Computed values

formula  symmetry  case  method  remark  result
reaction Ni(CH2CHCH2)(Cp)* → Ni(CH2CHCH)(Cp)* + H* on Si-terminated NiSi2(111) precovered with 5.2 CH3 per nm²  -  surface cell area 1.15 nm²  harmonic transition-state theory on RPBE//rev-vdW-DF2  may be too fast, as any rise to the separated fragments isn't counted; the reactant is unbound in this method, so this means little  log10 of the forward rate constant in s⁻¹ at 200 °C 3.7; log10 of the forward rate constant in s⁻¹ at 300 °C 5.5; log10 of the forward rate constant in s⁻¹ at 400 °C 6.7
(110) face of zinc-blende ZnS covered with one H₂S per outermost zinc atom, with one in three molecules dissociated into SH and H  -  band of the S-H stretch of hydrogen-bonded SH2 bonded to Zn (one mode per cell) at the reacting site before the step S-H* + SiMe3(NMe2) → S-SiMe3* + HNMe2, cell area 1.2 nm²  DFT (PBEsol)  -  harmonic vibrational wavenumber ν̃ 2056 cm-1
Ag substituting for W at the (112)[1-10] symmetric tilt grain boundary in C11b WSi2  -  one solute atom per 0.82 nm²  DFT (r2SCAN)  not checked against measurements  ΔW_sep per solute atom (Rice-Wang), solute at the most stable site of either fracture surface, negative for embrittlement -2.21 eV; solute-induced change in work of separation, with the solute at its most stable site on either fracture surface -0.43 J m⁻²; E_seg^FS (substitutional in bulk WSi₂ → lowest-energy site on either fracture surface, negative = bound) -3.20 eV
CuCl surface with (110) orientation  -  ligand transfer Cl* + Zn(C2H5)2 → C2H5* + ZnCl(C2H5), which hands C2H5 to a top Cu atom (originally bonded to 3 Cl), 1.60 nm² surface cell  transition-state theory on rev-vdW-DF2//r2SCAN+rVV10  r2SCAN+rVV10 missed its lab check on barriers; the products lie above the transition state; the saddle may be that of another motion; the whole slab distorted, so it may not be the real surface  log10 of the first-order rate constant in s⁻¹ for reaction of the adsorbed reactant at 150 °C 6.3; log10 of the first-order rate constant in s⁻¹ for reaction of the adsorbed reactant at 250 °C 7.5; log10 of the first-order rate constant in s⁻¹ for reaction of the adsorbed reactant at 350 °C 8.4
BSG oxide with a 4:15 B-to-Si atomic ratio (simulation cell Si₃₀B₈O₇₂)  -  reaction B-O + H2 → B-H + H-O of one molecule with one B-O bond, at one 1.37 Å bond of the attacked BO3 unit, selected for low transition-state energy, the leaving O bridging 1 B and 1 Si at an angle of 125°  PBE0-D3(BJ) on r2SCAN+rVV10 geometries  the same calculation in r2SCAN+rVV10 missed its lab check on reaction energies; the glass is a bond-switching model; the attacked bond doesn't fully break  E(product) − E(empty glass) − E(free molecule) 0.82 eV
IrO₂  No. 136  argon interstitial migration, slowest diffusion direction, parallel to the (001) plane  PBEsol + harmonic transition-state theory on rescaled r2SCAN geometries and vibrations  not checked against measurements; the small cell strains the saddle, raising its energy; most of the impurity would be trapped at vacancies, so a measured diffusivity would be lower  log₁₀[D(100 °C)/(m² s⁻¹)] -43.4; log₁₀[D(400 °C)/(m² s⁻¹)] -26.8; log₁₀[D(800 °C)/(m² s⁻¹)] -19.2; apparent activation energy of the diffusion coefficient at 400 °C 2.76 eV; log10 of the diffusion pre-exponential factor D_0 (m²/s) at 400 °C -6.2
α-cristobalite SiO2(101) with 4.9 NH2 per nm²  -  etch step (*O)3SiF + HF(g) + NH3(g) → (*O)2SiF2 + *OH + NH3(g) (HF breaking the Si-O back bond, with NH3 as the proton's relay), 1.63 nm² cell  HSE06-D3(BJ)//r2SCAN+rVV10 with a CCSD(T) cluster correction  r2SCAN+rVV10 missed its lab check on barriers; the surface is metastable, as it has a lower form  energy barrier from the adsorbed reactants to the transition state 0.90 eV; transition-state energy relative to the separated reactants -0.13 eV; activation energy E_a of the reverse reaction from an intermediate 0.26 eV
PbS  No. 225  cleavage along the (111) plane, separated into stepped faces in a 8.45 Å by 8.45 Å, 60° simulation cell  r2SCAN+rVV10 on r2SCAN geometries  not checked against measurements; may depend on the slab's thickness  relaxed W_sep (two-surface total, lowest-energy r2SCAN geometry found) 1.097 J m⁻²
gas-phase dissociative ionization e⁻ + AlMe2(hmds) → AlMe(hmds) + CH3⁺ + 2 e⁻  -  hmds: bis(trimethylsilyl)amido  ωB97M-V//ωB97X-D3(BJ)  not checked against measurements  thermodynamic threshold (T = 0 K) 13.45 eV
sapphire (Al₂O₃)  -  Wᵢ center, μ_tot(q = 0) = 0 μB, μ_tot(q = -1) = 1 μB  HISS  a lower electronic state was found; one charge is never the lowest (negative U); from an extrapolated curve; such values missed their lab check  relaxation energy in charge state -1, from the equilibrium geometry of charge state 0 3.11 eV
amorphous In-Ga oxide (In:Ga = 1:1)  -  O atom (bonded to 2 In and 1 Ga; 2.70 Å from the defect) at interstitial H (charge -1; as H on metal; nearest metals In at 1.8 Å, Ga at 2.9 Å, Ga at 3.0 Å, Ga at 3.2 Å and Ga at 3.3 Å)  LAK on r2SCAN geometries  such values missed their lab check; a learned potential made the glass; usually not the lowest form at this charge  C_Q(¹⁷O) 5.08 MHz
HfI4 adsorbed on Hf/N-terminated HfN(100)  -  -  rev-vdW-DF2  -  shortest Hf–N bond length between adsorbate and surface 2.17 Å; minimum Hf(ads)-Hf(surf) bond distance 3.19 Å; shortest I–Hf bond length between adsorbate and surface 2.96 Å; intramolecular Hf–I bond length of the adsorbed species 2.88 Å
Zn-doped Ge (Fd-3m, 6.8×10²⁰ cm⁻³, 1.56 at.% substitutional Zn)  -  periodic dopants in the neutral charge state, undoped r2SCAN lattice vectors, spin-orbit effects omitted, bottom of the conduction band taken at L  LAK on r2SCAN geometries  not checked against measurements  hole Fermi energy (E_v − E_F) with the acceptors replaced by host atoms and their holes compensated by jellium 0.483 eV
AlInP₂  No. 115  Sr_In center  hybrid DFT (HSE06)  not checked against measurements  zero-phonon line for electron capture in charge state 0 1.88 eV; Franck–Condon shift for electron capture at charge 0 0.29 eV; average phonon energy ⟨ħω⟩ for electron trapping at a defect of charge 0 30 meV; lower-bound estimate of the Huang–Rhys parameter S for electron trapping in charge state 0 9.7; classical nonradiative multiphonon (NMP) barrier for electron capture in charge state 0 2.19 eV; emission maximum assuming radiative electron capture by a center of charge 0 1.59 eV
monoclinic HfO₂  No. 14  Ta_Hf-Ba_Hf, charge 0, spin 1/2, about C1 symmetry, nucleus: O with 2 Hf at 2.00 to 2.06 Å, 1 O at 2.04 Å and 1 Ba at 2.45 Å, 2.04 Å from the atom with the most spin  hybrid DFT (HSE06)  this charge is never the stable one  ¹⁷O Fermi contact term -66.1 MHz; ¹⁷O anisotropic hfi parameter (A∥ − a)/2 -72.8 MHz; C_Q(¹⁷O) -6.31 MHz; η_Q 0.36; local spin population from Voronoi analysis 0.429 electrons; s contribution to the site's PAW-sphere spin magnetisation 0.011 electrons
non-crystalline Ga-Zn oxide of metal composition Ga:Zn = 1:1  -  O atom (bonded to 2 Ga and 1 Zn; 3.13 Å from the defect) at an O vacancy holding one H (charge -1; as H on metal; the missing O was bonded to 2 Ga and 1 Zn; nearest metals Zn at 1.7 Å, Ga at 1.7 Å, Ga at 2.1 Å, Zn at 3.4 Å and Ga at 3.5 Å)  LAK on r2SCAN geometries  such values missed their lab check; a learned potential made the glass; metals trap two of the electrons  C_Q(¹⁷O) 5.13 MHz
amorphous In-Ga-Zn-O (In:Ga:Zn = 1:4:1)  -  O atom (bonded to 1 In and 2 Ga; 3.84 Å from the defect) at an O vacancy (charge 0; the missing O was bonded to 3 Ga; nearest metals Ga at 1.5 Å, Ga at 1.7 Å, Ga at 2.5 Å, Ga at 3.3 Å and Ga at 3.5 Å)  HSE06 on r2SCAN geometries  such values missed their lab check; a learned potential made the glass  C_Q(¹⁷O) 3.42 MHz
non-crystalline In-Ga oxide of metal composition In:Ga = 1:5  -  Ga atom (bonded to 4 O at 1.81 to 1.90 Å) (the lower in coupling of 2 such), defect-free quenched configuration #3  DFT (r2SCAN)  such values missed their lab check; a learned potential made the glass  ⁷¹Ga quadrupolar coupling constant C_Q -23.7 MHz; asymmetry parameter η of the electric field gradient tensor 0.70
Ni(CH₃)Cl on Ni(111)  -  -  rev-vdW-DF2  -  intramolecular Ni–Cl bond length of the adsorbed species 2.17 Å
transition state of the gas-phase protolysis Nb((CH3)3CN)(N(CH3)2)3 + N2H4 → Nb((CH3)3CN)(N(CH3)2)2(NH2NH) + HN(CH3)2  -  reaction path with spin multiplicity 1  ωB97X-D3(BJ)  -  abs(ν_imag) 1056 cm-1; sum of Hirshfeld charges on the atoms of the first reactant -0.09 e
2H-WS₂  -  Hᵢ-N_S, 2H polytype, at the measured lattice, charge 0, C3v symmetry, local vibrational mode: the 2nd highest of 4, a bend or wag of H across its bond to N, 2-fold degenerate  DFT (r2SCAN)  -  H→D isotope shift of the defect's harmonic vibrational frequency -208.9 cm-1; H/D wavenumber ratio in the harmonic approximation on deuteration of the defect 1.299; Δω_harm (¹⁴N → ¹⁵N at the defect N) -3.3 cm-1
bare Au(111)  -  ordered monolayer of the carboxylic acid C12H24O2 (R-COOH → RCOO* + ½ H2, R = undecyl), 4.58 molecules per nm², 1 per cell  optB88-vdW on rev-vdW-DF2 geometries  not checked against measurements; noisy by about 0.05 eV; without the herringbone reconstruction  bare-substrate work function 5.46 eV
wurtzite Al₀.₆₇Sc₀.₃₃N(0001) grown on Pt(111) and capped with Au(111), under short-circuit conditions  -  8 cation planes thick, ordered alloy with zigzag chains of the rarer cation, fcc Pt and fcc Au strained to fit the film, abrupt single-domain model, polarized toward the top interface, planes counted from the interface that the polarization points away from  r2SCAN+rVV10  not checked against measurements  DOS at the Fermi level in cation layer 7 0.0049 per eV per cation; DOS at the Fermi level in cation layer 8 0.024 per eV per cation
protolysis reaction TaF₅(g) + CH₃C(O)OH(g) → Ta(CH₃C(O)O)F₄(g) + HF(g)  -  -  PBE0-D3(BJ)//ωB97X-D3(BJ)  the same calculation in ωB97M-V missed its lab check on activation energies; the saddle lies below the separated products  activation enthalpy ΔH‡ at 298 K for the singlet pathway from isolated reactants -15.9 kJ/mol
ZrO₂ in the tetragonal P42/nmc phase with 3.12% germanium and 3.12% cerium substitution on the cation sublattice  -  cell and ions relaxed to zero stress, single Zr₃₀GeCeO₆₄ SQS cell  DFT (LDA)  not checked against measurements  min(a_pc, b_pc, c_pc) 5.047 Å; second-longest pseudocubic lattice parameter 5.047 Å; largest pseudocubic lattice parameter 5.086 Å
amorphous In-Ga-Zn-O (In:Ga:Zn = 2:3:1)  -  13 O atoms (those within 4 Å of the defect) at an O vacancy holding one H (charge +1; as H on metal; the missing O was bonded to 1 In and 2 Ga; nearest metals Ga at 1.8 Å, In at 1.9 Å, Ga at 2.8 Å, Ga at 3.3 Å and Ga at 3.4 Å)  DFT (r2SCAN)  not checked against measurements; a learned potential made the glass; without the cell's charged background, about 0.2 eV higher per unit of positive charge  mean initial-state chemical shift in O 1s binding energy with respect to the same sites in the defect-free host 0.07 eV
SiMe2(NMe2)2 adsorbed on hydroxylated β-Ga2O3(010), with 5.8 terminal OH and 5.8 bridging OH per nm²  -  coverage 0.73 per nm², intact  r2SCAN+rVV10  -  surface deformation energy 0.10 eV; distortion energy of the adsorbate, E_dist,ads 0.14 eV; adsorbate-slab interaction energy, excluding deformation energies -1.28 eV; nonlocal correlation contribution to the adsorption energy (dispersion) -0.54 eV
homogeneous gas-phase protolytic reaction between PtHF₅ and H₂ producing PtH₂F₄ and HF  -  -  CCSD(T)//ωB97X-D3(BJ)  the same calculation in ωB97M-V missed its lab check on activation energies; DFT didn't confirm the whole path; a large T1 diagnostic; a species has a lower, rearranged form; strong spin-orbit coupling is left out; its basis overbinds saddles with such heavy atoms, so the barrier is probably too low  enthalpy of the transition state at 298 K relative to the separated reactants for step 2 of 2 on the triplet pathway -156.9 kJ/mol
VSi2  P6222  C40 structure, in tension along [2-1-10], other stresses relaxed  RPBE  -  true stress in tension at 1% strain 3.23 GPa; true stress in tension at 2.5% strain 7.62 GPa; true stress in tension at 5% strain 13.8 GPa; true stress in tension at 7.5% strain 18.7 GPa; true stress in tension at 10% strain 22.4 GPa; true stress in tension at 12.5% strain 25.1 GPa
H-free a-SiO_xC_y with 9 at.% C (cell composition Si₄₂C₁₀O₆₄)  -  reaction Si-O + HBr → Si-Br + H-O of one molecule with one Si-O bond, attack on Si bonded to 3 O and 1 C, cleaving one typical 1.67 Å bond to O that bridges 2 Si at 131°  r2SCAN on r2SCAN+rVV10 geometries  barely checked against measurements; the glass is a bond-switching model; probably about 0.2 eV too low, to judge by coupled cluster on molecules  transition state energy E_TS (referenced to the free gas and pristine glass) 2.35 eV; barrier to reaction from the molecule's energetically most favourable state beside the bond 2.60 eV
prereaction complex for the ligand exchange Ga(C₂H₅)F₂(g) + Zn(C₂H₅)₂(g) → Ga(C₂H₅)₂F(g) + Zn(C₂H₅)F(g)  -  S = 0  ωB97X-D3(BJ)  -  Ga–F separation for the bond that undergoes scission in the reaction 1.77 Å; Mayer bond index of the Ga-F bond that the reaction cleaves 0.88; Zn–C separation for the bond that undergoes scission in the reaction 1.98 Å; Mayer bond index of the Zn-C bond that the reaction cleaves 0.91; Ga-C bond distance (bond that forms during the reaction) 3.28 Å; Mayer bond order for the gallium–carbon bond established in the course of the reaction 0.00
gaseous VH  -  name: vanadium monohydride  binary-encounter-Bethe (BEB) theory on G0W0 levels//ωB97X-D3(BJ)  not checked against measurements  total ionization cross section at an incident electron energy of 8 eV 0.154 Å²; total ionization cross section at an incident electron energy of 10 eV 0.709 Å²; total ionization cross section at an incident electron energy of 12 eV 1.54 Å²; total ionization cross section at an incident electron energy of 15 eV 2.59 Å²; total ionization cross section at an incident electron energy of 20 eV 3.81 Å²; total ionization cross section at an incident electron energy of 30 eV 5.04 Å²